Calculated properties

[transition-state theory on r2SCAN+rVV10] clean ruthenium (0001) surface, reaction Hf(MeCp)2Me2 → Hf(MeCp)Me2* + MeCp* (Hf(MeCp)2Me2 = dimethylbis(methylcyclopentadienyl)hafnium) at a full inhibitor layer of aniline (bound by aniline → C6H6N* + ½ H2; 1.9 per nm²), less one molecule per cell,, 1.57 nm² cell, gas at 10 Pa (remark: not checked against measurements; from a constrained structure, not a true saddle; other bonds change too; with estimated vibrations): log10 of the prefactor of the reaction from the adsorbed state in s⁻¹ at 250 °C = 13.1, log10 of the rate constant from the adsorbed state in s⁻¹ at 250 °C = 9.8
[optB88-vdW//r2SCAN+rVV10] amorphous HfO₂ (6.7 OH/nm²) after the reaction O-H* + Ru(PhEt)(Et-chd) → O-Ru(PhEt)(Et-chd·H)*, reaction Ru(PhEt)(Et-chd·H)* + H2 → Ru(Et-chd·H)(H2)* + PhEt (with further changes of bonds), 1.19 nm² cell (remark: not checked against measurements; one patch of a glass that a learned potential made; other bonds change too; the precursor's own reaction is doubtful): energy of the adsorbed products relative to the separated reactants = -0.11 eV, overall reaction energy, separated reactants to separated products = 0.20 eV, desorption energy E_des of the gas-phase product = 0.31 eV